First-principles data

transition-state theory on r²SCAN+rVV10 run on amorphous-phase La2Si2O7, reaction La-O + H2S → La-SH + H-O of one molecule with one La-O bond, at one 2.41 Å bond picked for a low transition state, with the attacked La bonded to 7 O, and the leaving O to 1 Si and 2 La at angles of 97° and 121° to the bond (remark: not checked against measurements; a learned potential made the glass; other bonds change too; the search is unsure in glasses with a metal; includes the molecule's move from another atom, where it may react more easily; the attacked bond doesn't fully break; no tunnelling or back reaction) finished: log10 of the first-order rate constant in s⁻¹ at 400 °C for a molecule adjacent to the bond = 12.1, log10 of the first-order rate constant in s⁻¹ at 900 °C for a molecule adjacent to the bond = 12.3
r²SCAN+rVV10 run on β-Si3N4(0001) with 6.0 NH2 and 6.0 NH per nm², band of the twist of CH2 bonded to two C (mixed with the rock of CH3 bonded to C; bend of CH bonded to two C and Ru; one mode per cell) at the reacting site after the step N-H* + Ru(EtCp)(dmpd) → N-Ru(EtCp)* + Hdmpd (dmpd = 2,4-dimethylpentadienyl), 1.5 nm² cell (remark: the product may have lower forms) finished: assigned motion's contribution to the vibrational band = 50 %
HSE06 hybrid DFT run on 2H-aluminum nitride, Pt replacing Al, charge -2, spin 1/2, about C1 symmetry, nucleus: Al with 4 N at 1.82 to 1.90 Å, 3.02 Å from the atom with the most spin finished: aluminum-27 nuclear quadrupole coupling eQV_zz/h = -4.97 MHz, η_EFG = 0.60, Voronoi spin population of the atom = 0.010 electrons, s-orbital spin population in the atom's PAW sphere = 0.001 electrons, spin-up minus spin-down p occupation in the atom's PAW sphere = 0.002 electrons, atomic d spin population ρ_d (PAW sphere) = 0.003 electrons
HISS run on m-hafnia, complex formed by La replacing Hf and C replacing O, on the O site with 3 Hf neighbours at a mean 2.08 Å, net spin 0 μB at charge +3 and 1 μB at charge +2 (remark: it has rearranged away from the named sites; the host also self-traps holes; such barriers missed their lab check, and real ones can be far lower) finished: classical barrier to hole trapping by the defect in charge state +2, from configuration-coordinate curves = 0.57 eV, activation barrier for capture of a hole at charge +2, Marcus model = 0.67 eV
r²SCAN on HSE06 geometries run on ordered Hf0.5Zr0.5O2 in Pc, no. 7, complex formed by Y replacing Hf and Al replacing Hf, polar orthorhombic phase, Hf and Zr in alternate (001) planes, charge -1, spin 1/2, about C1 symmetry, nucleus: Zr with 7 O at 2.06 to 2.33 Å, 3.62 Å from the atom with the most spin (remark: this charge is never the stable one; the isotropic part lacks core polarization; in a test radical the isotropic part was over 25% off the all-electron value) finished: ⁹¹Zr anisotropic hyperfine coupling constant b (A∥ = a + 2b) = -0.50 MHz
r²SCAN+rVV10 run on α-cristobalite SiO2(101) with 2.4 OSiMe3 and 2.4 OH per nm², C atom (in a molecule with no bond to the surface; bonded to 2 H, O and C; one of 4 alike) of intact adsorbed Si(OEt)4, coverage 0.61 per nm² (remark: one of several forms of this termination) finished: bonded C–H distance = 1.10 Å, bonded C–O distance = 1.43 Å, bond length d(C-C) = 1.51 Å, height h above the top non-H atom of the adsorbate-free slab = -0.6 Å
r2SCAN meta-GGA run on a-InGaZnO (In:Ga:Zn = 2:1:3), Zn atom (bonded to 5 O; 2.44 Å from the defect) at interstitial H (charge -1; as a hydroxyl; nearest metals Zn at 2.4 Å, Ga at 2.4 Å, Zn at 2.4 Å, Zn at 2.7 Å and Ga at 3.1 Å) (remark: such values missed their lab check; a learned potential made the glass; it may ionize in a larger cell; metals trap two of the electrons, and in HSE06 such forms are almost never as stable as charge +1) finished: ⁶⁷Zn quadrupole coupling constant (C_Q) = -9.7 MHz, quadrupolar asymmetry = 0.87
TASK on r²SCAN geometries run on As-doped ZnO (P63mc, 1.39% of Zn sites substituted, 5.9×10²⁰ cm⁻³), periodic array of neutral dopants, at the undoped r2SCAN lattice, site symmetry m, no spin-orbit coupling (remark: the same calculation in HSE06 missed its lab check; another form is close in energy, and other methods may prefer it) finished: Burstein–Moss shift ΔE_BM (undoped host, rigid bands, same electron concentration) = 0.882 eV, Drude effective mass of the dopant-free host with as many conduction electrons, modelled with rigid bands = 0.398 m0, bare plasma energy for the same number of electrons in the rigid bands of the undoped host = 1.43 eV
RPBE on r²SCAN geometries run on zirconium nitride in Fm-3m, no. 225, Sc substituting for Zr at the cation-centred (111) coherent twin boundary (remark: not checked against measurements) finished: segregation energy at the site closest to the fault plane (negative = bound) = 0.374 eV, E_seg at the most stable site near the fault, negative for binding = -0.037 eV
r²SCAN+rVV10 run on Si0.5Ge0.5(100)-(2×1), with one Cl on each dimer atom, N atom (bonded to 3 H, and to Si of the surface; donating 2 H bonds to Cl) of intact adsorbed NH3, coverage 0.82 per nm² (remark: one random arrangement of the alloy) finished: bonded N–H distance = 1.02 Å, bond length between adsorbate N and surface Si = 2.08 Å, shortest donated H-bond distance d(H···Cl) = 2.45 Å, height h above the top non-H atom of the adsorbate-free slab = -1.2 Å
HSE06//r²SCAN+rVV10 run on GaN(0001) with 75% of the surface Ga atoms terminated by NH2 and 25% by NH3, after replacement of 1.0 NH2/nm² with Cl, 1.05 nm² cell (remark: the polar slab has an unscreened field) finished: modification-induced vacuum level shift, measured against the potential deep inside the slab = 0.32 eV
ωB97X-D3(BJ) run on first-order saddle point along the gas-phase abstraction path from Si(OCH3)4 + CH3 to Si(OCH2)(OCH3)3 + CH4, doublet path finished: imag. freq. (abs. value) = 1798 1/cm, Hirshfeld charge of the first reactant fragment = 0.03 e, net spin population on the first reactant fragment = 0.48
HSE06 on r²SCAN+rVV10 geometries run on two-layer SnSSe on PtSe2 heterostructure in the AbC AcB stacking, with Se-Sn-S sequence from the bottom in the top layer, sites lettered from the bottom, anions in capitals, strained to a common lattice (remark: not checked against measurements) finished: E_VBM − E_vac (top-side vacuum, k at 0.33 of Γ→K) = -6.281 eV, projected weight of the highest-energy valence band state on layer 1 from the bottom = 88 %, projected weight of the highest-energy valence band state on layer 2 from the bottom = 12 %, CBM at M vs. vacuum (top surface) = -5.194 eV, contribution of layer 1 from the bottom to the conduction band minimum = 3 %, contribution of layer 2 from the bottom to the conduction band minimum = 97 %
r²SCAN on r²SCAN+rVV10 geometries run on bare zinc-blende ZnS(110), Mo atom (bonded to 2 O and 2 Cl, and to S of the surface) of intact adsorbed MoO2Cl2, coverage 0.82 per nm² finished: ground-state partial charge on Mo from Bader analysis = 2.43 e
r²SCAN+rVV10//rev-vdW-DF2 run on Ti(CH3CH(CH3)O)4 adsorbed on Si-terminated C54-TiSi2(111) precovered with 2.8 CH3CH(CH3)O per nm², 1.82 nm² cell (remark: the same calculation in rev-vdW-DF2 missed its lab check on clean surfaces; the surface itself rearranges; the search may have missed a lower arrangement of the layer) finished: ΔE_ads (negative for stable adsorption) = -1.05 eV
transition-state theory on r²SCAN+rVV10 run on amorphous-phase Si4O5N2, reaction Si-O + HCl → Si-Cl + H-O of one molecule with one Si-O bond, at one 1.62 Å bond picked as typical, with the attacked Si bonded to 3 O and 1 N, and the leaving O to 2 Si at an angle of 124° to the bond (remark: not checked against measurements; a learned potential made the glass; the attacked bond doesn't fully break; no tunnelling or back reaction) finished: log₁₀ A (pre-exponential factor A in s⁻¹, with zero-point correction, 25 °C) = 11.6, log10 of the first-order rate constant in s⁻¹ at 400 °C for a molecule adjacent to the bond = -1.1, log10 of the reaction rate per bond in s⁻¹ at 400 °C, in equilibrium with the gas at 1 bar = -8.2, log₁₀ A (pre-exponential factor A in s⁻¹, with zero-point correction, 400 °C) = 12.3, log10 of the first-order rate constant in s⁻¹ at 900 °C for a molecule adjacent to the bond = 4.9, log10 of the reaction rate per bond in s⁻¹ at 900 °C, in equilibrium with the gas at 1 bar = -2.3
r²SCAN ΔSCF on r²SCAN+rVV10 geometries run on pristine NiAl(110), Cl atom (bonded to Nb) of intact adsorbed NbCl5, coverage 1.08 per nm² (remark: not checked against measurements; a charge-transfer final state, so the main line may lie higher) finished: ΔE_B(Cl 2p3/2) + Φ(adsorbate-free surface), relative to the average over 5 Cl bonded to Nb in gaseous NbCl5 = -3.59 eV, final-state (screening) part of the Cl 2p3/2 shift (relative to Cl bonded to Nb in gaseous NbCl5, a mean over 5 such atoms, after adding the adsorbate-free surface's work function) = -2.16 eV
DD-RSH-CAM run on hexagonal cadmium sulphide, Bi replacing Cd (remark: a charge may not be stable) finished: photoluminescence linewidth at room temperature for recombination of a conduction-band electron with the defect in charge state +2 = 0.36 eV
HISS + one-dimensional multiphonon theory with HSE06 coupling run on rutile tin dioxide in P42/mnm, no. 136, Al replacing Sn, net spin 2 μB at charge +1 and 1 μB at charge 0 (remark: from an extrapolated curve; other routes probably dominate; such values missed their lab check badly, and real capture can be far faster) finished: direct multiphonon electron capture cross-section at room temperature, charge state +1 = 8.2e-24 cm²
r2SCAN meta-GGA run on O vacancy plus H close to the interface between monoclinic-phase HfO2(001) and amorphous SiO2, 1.5 Å into the monoclinic HfO2 from interface 1 (remark: one site in one model; shallow levels aren't counted; the passivant doesn't stay bonded at the defect; the defect moves or rebonds away from this site; includes a wider rearrangement of the stack; its depth differs with its charge) finished: stable charge state with the Fermi level at the VBM of monoclinic HfO2 = 3 e, equilibrium charge state q for E_F at the monoclinic HfO2 CBM = -1 e
HSE06 ΔSCF run on a-Al2O3 on bixbyite-type In2O3(001), added Cl atom (bonded to 2 Al at 2.19 to 2.43 Å with an angle of 116°; 2.1 Å into the amorphous Al2O3 from the interface) at an O vacancy with added Cl (charge +1; 2.1 Å into the amorphous Al2O3 from the interface) in a stack (remark: atoms' shifts narrowly missed their lab check; one small model of the interface; includes a wider rearrangement of the stack) finished: core-level Cl 2p3/2 binding energy (from the valence band maximum of bixbyite In2O3, calibrated to one measured line) = 196.51 eV
r²SCAN molecular dynamics run on OH-terminated a-Al2O3, reconstructed, with 0.9 Br/nm² substituted for OH, recoil ejection of Br from the surface, kick along the outward normal to the Br atom, which has 1 Br-Al bond to the surface and lies 0.55 Å below the highest atom, 1.11 nm² cell at 0 K (remark: not checked against measurements; the fragment may still share charge with the slab where its flight was stopped; a learned potential made the glass; from the kinematics of one elastic head-on hit from behind, so not a sputtering threshold) finished: binary-collision lower limit on the He ion energy needed for the threshold recoil = 38.3 eV, binary-collision lower limit on the Ne ion energy needed for the threshold recoil = 10.8 eV, binary-collision lower limit on the Ar ion energy needed for the threshold recoil = 7.83 eV, binary-collision lower limit on the Kr ion energy needed for the threshold recoil = 6.96 eV, binary-collision lower limit on the Xe ion energy needed for the threshold recoil = 7.40 eV, threshold electron energy for knock-on ejection = 210 keV
r2SCAN meta-GGA run on a-InGaZnO (In:Ga:Zn = 5:1:3), O atom (bonded to 3 In; 3.22 Å from the defect) at an O vacancy holding one H (charge +1; as H on metal; the missing O was bonded to 2 In and 2 Zn; nearest metals In at 1.9 Å, Zn at 2.0 Å, Zn at 2.4 Å, In at 2.6 Å and Ga at 3.5 Å) (remark: not checked against measurements; a learned potential made the glass; without the cell's charged background, about 0.2 eV higher per unit of positive charge; with the core hole its sign may differ) finished: initial-state O 1s core-level shift (CLS) from the mean O binding energy in the defect-free film = -0.37 eV, initial-state O 1s core-level binding energy shift relative to the same atom in the defect-free structure = 0.16 eV
r²SCAN+rVV10//rev-vdW-DF2 run on the reaction C2H2* → 2 CH* on Al-terminated Ni2Al3(10-11) (remark: the same calculation in rev-vdW-DF2 missed its lab check) finished: forward barrier E_a,fwd, referenced to the adsorbed reactant = 1.90 eV, saddle-point energy with respect to the gaseous reactant = -1.20 eV
HSE06 on r²SCAN geometries run on In2O3 with an amorphous structure, H atom (neighbours In at 1.91 Å (which has 6 O), In at 1.98 Å (5 O); nearest O at 2.51 and 2.57 Å) at interstitial H (charge -1; as H on metal; nearest metals In at 1.9 Å, In at 2.0 Å, In at 2.8 Å, In at 3.3 Å and In at 3.6 Å) (remark: such values missed their lab check, which had only other elements; a learned potential made the glass; usually not the lowest form at this charge) finished: ²H quadrupole coupling C_Q (eQV_zz/h) = 0.038 MHz, quadrupolar asymmetry = 0.63
r2SCAN meta-GGA run on a-InGaZnO (In:Ga:Zn = 3:1:2), Zn atom (neighbours O at 1.94, 2.04 and 2.06 Å; H at 1.62 Å; nearest metal In at 3.02 Å; 1.62 Å from the defect) at an O vacancy holding one H (charge -1; as H on metal; the missing O was bonded to 1 In, 1 Ga and 2 Zn; nearest metals Ga at 2.0 Å, Zn at 2.1 Å, Zn at 2.1 Å, In at 2.5 Å and Ga at 3.3 Å) (remark: not checked against measurements; a learned potential made the glass; it may ionize in a larger cell; metals trap two of the electrons, and in HSE06 such forms are almost never as stable as charge +1; without the cell's charged background, about 0.2 eV higher per unit of positive charge; with the core hole its sign may differ) finished: initial-state Zn 1s core-level shift (CLS) from the mean Zn binding energy in the defect-free film = 0.53 eV, initial-state Zn 1s core-level binding energy shift relative to the same atom in the defect-free structure = 0.49 eV
RPBE//r²SCAN+rVV10 run on FeCl2(10-14), reaction Fe(hfac)* + Cl* + Hhfac(g) → Fe(hfac)2* + HCl(g) at a top Fe atom (originally bonded to 5 Cl), 1.50 nm² cell (remark: not checked against measurements; its electronic state is in doubt) finished: ΔE_uptake of the ligand = 1.23 eV
r2SCAN meta-GGA run on polar orthorhombic (Pca21) HfO2 with Si on 6.25% of the cation sites and Ti on 6.25% of the cation sites, stress-free, one quasi-random Hf28Si2Ti2O64 cell (remark: not checked against measurements; the polar phase is strongly distorted) finished: orientationally averaged ε_∞ = 4.68
r²SCAN+rVV10 run on one Sr atom on free-standing single-layer 1H-MoS2 with 3 vacant S columns around one ring, where it lands (remark: this method missed its lab check) finished: perpendicular distance from the mid-plane of the sheet = 2.85 Å
binary-encounter-Bethe (BEB) theory on G0W0 levels//ωB97X-D3(BJ) run on gaseous TeEt2, name: diethyltellurium (remark: not checked against measurements) finished: incident electron energy at maximum ionization cross section = 63 eV
RPBE at r²SCAN's lattice run on baddeleyite (zirconium dioxide), complex formed by Ti replacing Zr and N replacing O, charge +4, at a 3-fold site of O, C1 symmetry, local vibrational mode: the highest of 2, mainly a stretch of O-N (remark: its lab check passed, but had no case like this) finished: harmonic frequency = 1113 1/cm
r2SCAN meta-GGA run on niobium disilicide in P6222, no. 180, Ir diffusion via vacancies, on Si's site, paired with a vacancy of Si, rich limits set by the pure elements or spontaneous vacancies, ignoring other compounds (remark: this method missed its lab check; diffusion in real samples may be far faster) finished: Q with thermal equilibrium vacancies (Nb-rich limit) = 2.02 eV, Q with thermal equilibrium vacancies (Si-rich limit) = 2.82 eV